Computed values

| Crystal | Space group | Functional | Remark | Largest atomic moment [μB] | Magnetisation [T] | Size of the spin polarisation at Fermi level [%] | Lead of parallel spins over the best other order [meV per magnetic atom] |
|---|---|---|---|---|---|---|---|
| orthorhombic CrMnB3 | Cmcm | r²SCAN | the magnetic order is undecided | 2.33 | 0.00 | 0.00 | -40 |
| tetragonal Pu2Hg3Bi3 | P-4m2 | r²SCAN | - | 5.32 | 0.00 | 0.00 | -24 |